{"formula": "PdAgO2", "sg": "C2/m", "case": "(100) surface, 17.2 Å film", "xc": "MACE-MPA-0 (machine-learned potential)", "E_surf [J/m²]": 0.9}
{"formula": "K3Na3Cd3SnPb2S12", "sg": "C2", "xc": "r2SCAN", "strong-absorption onset (α = 10 μm⁻¹) [eV]": 2.291, "reflectivity at 589 nm [%]": 22.02, "RI at 589 nm": 2.755, "optical extinction coefficient at a wavelength of 589 nm": 0.174, "RI at 193 nm": 2.020, "optical extinction coefficient at a wavelength of 193 nm": 1.431}
{"formula": "CaY2Te3(11-20) slab", "sg": "P-3m1", "case": "4.4 Å film", "xc": "HSE06", "theoretical VBM–CBM gap [eV]": 0.2}
{"formula": "HfNb5C4(100) slab", "sg": "C2/m", "case": "13.2 Å film", "xc": "r2SCAN", "theoretical VBM–CBM gap [eV]": 0.0}
{"formula": "Ti4CuAl", "sg": "P4/mmm", "case": "neutral Ti vacancy (next to 4 Al and 8 Ti), 24-atom cell, from the pure elements", "xc": "MACE-MPA-0 (machine-learned potential)", "formation energy [eV]": 2.4}
{"formula": "MgAgCu2", "sg": "I-4m2", "case": "neutral Ag vacancy, 32-atom cell", "xc": "HSE06", "electronic DOS in a window of about ±0.4 eV centered on the Fermi energy [states/eV per atom]": 0.236}
{"formula": "Pt4Pd3Sb", "sg": "I4/mmm", "xc": "PBEsol", "C33 [GPa]": 264.3, "C44 [GPa]": 75.47, "ν (Hill average)": 0.394, "polycrystalline longitudinal sound velocity [km/s]": 4.230, "isotropic aggregate VS [km/s]": 1.772, "Debye temperature derived from elastic moduli [K]": 239.8}
{"formula": "Sr3Mn2FeO9", "sg": "P3m1", "case": "neutral Mn vacancy (site 1 of 2), 45-atom cell", "xc": "r2SCAN", "remark": "doubtful", "electronic DOS in a window of about ±0.4 eV centered on the Fermi energy [states/eV per atom]": 0.379}
{"formula": "Pt2CuGa", "sg": "I4/mmm", "xc": "HISS", "electronic DOS in a window of about ±0.4 eV centered on the Fermi energy [states/eV per atom]": 0.200}
{"formula": "ZnSiO3 (zinc metasilicate)", "sg": "R3m", "case": "substitutional N impurity at the O site (site 1 of 3), 4.76% N", "xc": "PBEsol+SOC", "total spin moment per cell [μ_B]": 1, "max. atomic spin moment ms [μ_B]": 0.491, "maximum absolute local orbital moment [μ_B]": 0.000}
{"formula": "HoOF (holmium oxyfluoride)", "sg": "R-3m", "case": "(0001) surface, 6.3 Å film", "xc": "HSE06", "net magnetization [μ_B/atom]": 1.3}
{"formula": "Sc2Ta3C4(001) slab", "sg": "C2/m", "case": "20.6 Å film", "xc": "r2SCAN+SOC", "remark": "doubtful: it includes the strain energy of another functional's geometry", "E_surf [J/m²]": 1.8}